## [Hf(C6H4NO2)(OH)5]²⁻ dissolved in water, pentagonal bipyramidal, singlet, ligand bound by 1 carboxyl O and 1 ring N; ligand, in any protonation state: picolinate
ωB97M-V/SMD//B3LYP-D4 with no outer waters results
Wiberg bond order between hafnium and the coordinated carboxyl oxygen: 0.33
Wiberg bond order of the Hf–N(ring) bond: 0.26
lowest Wiberg index between hafnium and a hydroxo ligand: 0.61
largest Hf–O(hydroxo) Wiberg bond index: 0.65